First-principles data

Compound  Case  Method  Mean dopant-site bond length (CN = 6) [Å]  Change in average atomic volume [%]
MgO (magnesium oxide)  Au-for-Mg substitution, 12.5% Au-doped  PBEsol  2.276  7.083